Simulation summary

When missing O atom near the interface of an Al2O3 film on Al0.25Ga0.75N(0001) (Ga-face (0001) Al0.25Ga0.75N/amorphous Al2O3 interface 1, 1.1 Å on the a-Al2O3 side, bonded to 2 Al + 1 Ga) is calculated with DFT-HSE06 (remark: one site in one model; this method missed its lab check), the A_iso(69Ga) of the atom with the highest spin population, q = +1 is 2028.8 MHz.

When an N vacancy with added O near the interface of SiO2 on the polar faces of GaN (1.3 Å into the GaN from interface 1, the Ga face, (0001), of GaN against SiO2) is calculated with DFT-HSE06 (remark: one site in one model; this method missed its lab check), the A_iso(69Ga) of the atom with the highest spin population, q = 0 is 4398.0 MHz.

When an O vacancy near the interface of amorphous HfO2 on amorphous InGa3Zn2O8 (6.3 Å into the amorphous InGa3Zn2O8 from interface 1, at a site bonded to 2 Ga + 1 In) is calculated with DFT-HSE06 (remark: one site in one model; this method missed its lab check), the A_iso(69Ga) of the atom with the highest spin population, q = +1 is 1354.6 MHz.

When an N vacancy near the interface of Si3N4 on polar GaN surfaces (d = 1.4 Å from interface 1 into GaN, (0001) Ga-face of GaN abutting Si3N4, NN: 4 Ga) is calculated with DFT-HSE06 (remark: one site in one model; this method missed its lab check), the A_iso(69Ga) of the atom with the highest spin population, q = 0 is 1156.1 MHz.